Calculated properties

ScRe5 in C2/m by HSE06 hybrid DFT => formation energy 0.02 eV per atom
monoclinic AsFHfO4 in C2/m, No. 12 by DFT (PBEsol) (remark: doubtful) => electron effective mass 0.84 electron masses
tetragonal CoIr3 in I4/mmm, No. 139, -1% uniaxial strain along [001] by DFT (PBEsol) => mean transverse strain 0.322 %
triclinic GeMg4N8Sn3 in P1, No. 1 by DFT (PBEsol) => electron effective mass 0.17 electron masses
monoclinic Al4CuRu in C2/m, No. 12, +3% uniaxial strain along [100] by HSE06 hybrid DFT => calculated band gap 0.00 eV
monoclinic AgAsCaS4 in C2, No. 5 by DFT (PBEsol) => formation energy -0.60 eV per atom
orthorhombic ordered Mg0.5Zn0.5Se in Fdd2, No. 43 by PET-MAD-S 1.6 (machine-learned potential) => volume 24.5 Å³ per atom
orthorhombic CTe2 in Pbcn, No. 60 by HSE06+D3 (remark: doubtful) => electron effective mass 0.74 electron masses
tetragonal AgAuCu2In8 in I4/mmm, No. 139 by HSE06 hybrid DFT => calculated band gap 0.00 eV
tetragonal AuK3O2TeTl2 in P-4m2, No. 115 by SevenNet-0 (machine-learned potential) => volume 29.7 Å³ per atom
rhombohedral Cd5Se7Zn2 in R3m, No. 160, +1.5% biaxial strain in the (0001) plane by HSE06 hybrid DFT => calculated smallest direct gap 1.551 eV, energy relative to the unstrained cell 3.015 meV/atom, mean in-plane stress, positive in tension 1.338 GPa
trigonal Nb3S4Se2 in P3m1, No. 156 by rSCAN (remark: doubtful: it includes the strain energy of another functional's geometry) => formation energy -1.14 eV per atom
tetragonal AlFe2Ir2SnTi2 in P-4m2, No. 115, -1% uniaxial strain along [110] by HSE06 hybrid DFT => calculated band gap 0.00 eV
cubic MoNb2Ni in Fm-3m, No. 225, on the lattice of Nb2MoRu by DFT (PBEsol) => elastic constant C44 71.33 GPa, largest spin moment on one atom 0.000 μB, Poisson's ratio (Hill average) 0.364, longitudinal speed of sound in a polycrystal 5.417 km/s, transverse speed of sound in a polycrystal 2.504 km/s, elastic Debye temperature 334.6 K
tetragonal O4SiSr2 in I4/mmm, No. 139 by MACE-MPA-0+D3(BJ) (machine-learned potential) => shear modulus (Hill average) 86.77 GPa, Young's modulus (Hill average) 215.5 GPa, elastic constant C11 227.2 GPa, elastic constant C12 93.81 GPa, elastic constant C13 91.72 GPa, elastic constant C33 242.6 GPa
trigonal MnO6PdPt in P-31m, No. 162 by revPBE0 (remark: not the ground state) => magnetic moment 0.33 μB per atom